Crystal & Symmetry & System & Theory & Calculated min. direct gap [eV] \\
\hline
SrGa$_2$S$_4$ & Fddd, no. 70 & based on the r2SCAN crystal structure & G0W0 from HSE06 & 4.89 \\